Within rev-vdW-DF2, the band of the skeletal bend at N bonded to two C and Hf (mixed with the Hf-N stretch of N bonded to two C and Hf; rock of CH3 bonded to N; one mode per cell) at the reacting site before the step O-Hf(C5H5)(NMe2)2* → O-HfH(C5H5)(NMe2)* + MeN=CH2 (earlier: HfCp(NMe2)3 binds at O-H and loses NMe2 as HNMe2) on α-cristobalite SiO2(101) with a single-silanol density of 4.9 nm⁻² (computational cell 1.6 nm² in area) (remark: not checked against measurements) is found to have an infrared band strength per cell for out-of-plane polarisation of 0.2 km/mol. Within r²SCAN+rVV10, the band of the skeletal bend at Mo bonded to five F and O (one mode per cell) at the reacting site before the step O-MoF5* + H2O → O-MoF4(OH)* + HF (earlier: MoF6 binds at O-H and loses F as HF) on hydroxylated α-Al2O3(0001) slab bearing 15.3 bridging OH per square nanometer of surface (computational cell 1.4 nm² in area) (remark: not checked against measurements; less sure, as it couples to atoms that were held) is found to have an infrared band strength per cell for out-of-plane polarisation of 14 km/mol. The band of the Si-N stretch of NH2 bonded to Si (mixed with the motion of the slab's own bonds; one mode per cell) at the reacting site before the step N-H* + SiMe3Cl → N-SiMe3* + HCl on β-Si3N4(0001) with surface densities of 6.0 nm⁻² for NH2 and 6.0 nm⁻² for NH (computational cell 1.5 nm² in area) was studied in GGA-PBEsol (remark: not checked against measurements), where its infrared band strength per cell for out-of-plane polarisation equals 18 km/mol. The band of the antisymmetric Si-H stretch of SiH3 bonded to Ge (one mode per cell) at the reacting site after the step SiH4(g) → SiH3* + H* (at two bonded surface atoms (bare Ge and bare Ge)) on otherwise hydrogen-covered silicon (110) face (computational cell 1.3 nm² in area) was studied in r²SCAN+rVV10 (remark: not checked against measurements; this method's intensities are noisy on Si and Ge, and weak ones by twofold or more; the product may have lower forms), where its infrared band strength per cell for out-of-plane polarisation equals 0.3 km/mol. The band of the N-H stretch of NH bonded to three Ti (12 modes per cell) on TiN(111), with a full layer of NH in the places of the next N (computational cell 0.9 nm² in area) was studied in GGA-PBEsol (remark: not checked against measurements; an idealized termination), where its infrared band strength per cell for out-of-plane polarisation equals 12 km/mol. Within r²SCAN+rVV10, the band of the bend of OH bonded to two Hf (the 2nd highest in wavenumber of 4 such; one mode per cell) at the reacting site after the step O-H* + SiMe3(NMe2) → O-SiMe3* + HNMe2 on hydroxylated m-HfO2(-111) with 2.3 terminal and 2.3 bridging OH groups per nm² (computational cell 1.3 nm² in area) (remark: not checked against measurements; the product may have lower forms) is found to have an infrared band strength per cell for out-of-plane polarisation of 11 km/mol. The band of the bend of OH bonded to three Mg and Mo (the higher in wavenumber of 2 such; one mode per cell) at the reacting site after the step O-H* + MoO2Cl2 → O-MoO2Cl* + HCl on hydroxylated MgO(111), with 13.1 bridging OH per nm² (computational cell 0.9 nm² in area) was studied in GGA-PBEsol (remark: not checked against measurements; the product may have lower forms), where its infrared band strength per cell for out-of-plane polarisation equals 130 km/mol. The band of the antisymmetric Si-H stretch of SiH3 bonded to Si (4 modes per cell) at the reacting site after the step Si2H6(g) → SiH3* + SiH3* (at the two atoms of one dimer (bare Si and bare Si)) on Si0.5Ge0.5(001)-(2×1) with all other surface sites capped by H (computational cell 2.5 nm² in area) was studied in GGA-PBEsol (remark: not checked against measurements; the product may have lower forms; rough, from few k-points), where its infrared band strength per cell, summed over the two in-plane axes equals 340 km/mol. Within r²SCAN+rVV10, the band of the bend of OH bonded to Ge (2 modes per cell) at the reacting site before the step O-H* + Hf(NMe2)4 → O-Hf(NMe2)3* + HNMe2 on Ge(100)-2×1 saturated with one OH and one H per dimer (OH groups aligned on one side of the row) (computational cell 1.3 nm² in area) (remark: not checked against measurements; this method's intensities are noisy on Si and Ge, and weak ones by twofold or more) is found to have an infrared band strength per cell for out-of-plane polarisation of 68 km/mol. The band of the bend of CH bonded to two C (the 5th highest in wavenumber of 8 such; 2 modes per cell) at the reacting site after the step aniline → NHPh* + H* (aniline dissociates at a bond to H) on bare Cu(111) surface (computational cell 0.9 nm² in area) was studied in r²SCAN+rVV10 (remark: not checked against measurements; the product may have lower forms), where its infrared band strength per cell for out-of-plane polarisation equals 0.0 km/mol. Within GGA-PBEsol, the band of the in-plane vibration of H bonded to three Mo (mixed with the up-and-down vibration of H bonded to three Mo; 4 modes per cell) at the reacting site after the step H2 → H* + H* (H2 dissociates at a bond to H) on bare Mo(110) surface (computational cell 1.1 nm² in area) (remark: not checked against measurements; the product may have lower forms) is found to have an infrared band strength per cell for out-of-plane polarisation of 0.7 km/mol. Within rev-vdW-DF2, the band of the torsion of OH bonded to Al (6 modes per cell) on AlN(10-10) fully covered with Al–OH and N–H groups (one adsorbate per top-layer Al or N) (computational cell 0.9 nm² in area) (remark: not checked against measurements; less sure, as it couples to atoms that were held) is found to have an infrared band strength per cell for out-of-plane polarisation of 6.9 km/mol. The band of the torsion of OH bonded to Ta (mixed with the Ta-O stretch of OH bonded to Ta; one mode per cell) on amorphous Ta2O5 with 4.7 OH/nm² (computational cell 1.3 nm² in area) was studied in GGA-PBEsol (remark: not checked against measurements; one small patch, and a learned potential made the glass; rough, from few k-points), where its infrared band strength per cell, summed over the two in-plane axes equals 120 km/mol.